## Mn$_2$PtO$_6$ (P4$_2$/mnm, #136)
r2SCAN+U results
maximum local moment m$_{max}$: 2.53 μB
volume magnetization μ$_{0M}$: 0.00 T
E(lowest non-FM order) − E(FM): -40 meV per magnetic atom

## Cu2IrO3 (C2/m)
r2SCAN+rVV10 results
maximum local moment m$_{max}$: 0.74 μB
volume magnetization μ$_{0M}$: 0.17 T
magnitude of the spin polarization at the Fermi level: 86 %
E(lowest non-FM order) − E(FM): 23 meV per magnetic atom

## CsZnFeTe$_3$ (Pmm2, #25)
r2SCAN+rVV10 results
maximum local moment m$_{max}$: 3.40 μB
volume magnetization μ$_{0M}$: 0.00 T
magnitude of the spin polarization at the Fermi level: 0.0 %
E(lowest non-FM order) − E(FM): -310 meV per magnetic atom

## Co$_3$Sb$_4$O$_6$F$_6$ (I$\bar{4}$3m, #217)
r²SCAN results
maximum local moment m$_{max}$: 2.57 μB
volume magnetization μ$_{0M}$: 0.00 T
E(lowest non-FM order) − E(FM): -62 meV per magnetic atom